First-principles data

Q: What does r2SCAN meta-GGA give for KAsF4 [No. 5] ((001) biaxial strain, ε = +1.5%)?
A: The calculated minimum direct energy gap is 5.381 eV.

Q: What does GW (G0W0@r2SCAN) give for Ag2SrCdCl6 [R3]?
A: The calculated minimum direct energy gap is 4.380 eV.

Task: estimate the GW (G0W0@r2SCAN) result for Na2HgSe2 [No. 139].
Answer: calculated minimum direct energy gap 3.165 eV

Task: estimate the r2SCAN+D3(BJ) result for RuIn3 [P42/mnm] (+1.2% biaxial strain in the (110) plane).
Answer: calculated minimum direct energy gap 0.655 eV